GAM predicts that As4 Ga1 In5 N2 [Cm, No. 8] has an energy of formation of 0.22 eV/atom.
DFT-LDA predicts that the yttrium cobalt germanide YCoGe [P63/mmc, No. 194] has an energy of formation of -0.67 eV/atom.
PET-OMat-S (machine-learned potential) predicts that the Zr-Cu compound Zr3Cu [Pm-3m, No. 221] has an energy of formation of 0.03 eV/atom.
HSE06 hybrid DFT gives Ge1 K1 Rh1 S4 [Imma, No. 74] (remark: doubtful: it includes the strain energy of another functional's geometry) an energy of formation of -0.50 eV/atom.